DFT results

Compound  Symmetry  Theory  Result
Al1 Au3 Ba2 Ga4  P-4m2, No. 115  r2SCAN meta-GGA  V/N 22.7 Å³/atom
Bi1 P2 Se3 Y6  C2/m, No. 12  r2SCAN+rVV10  DOS-weighted average of E − EF over occupied P 3p states -3.44 eV; number of electrons in occupied 4p states per Se atom 4.7; DOS-weighted average of E − EF over occupied Se 4p states -4.74 eV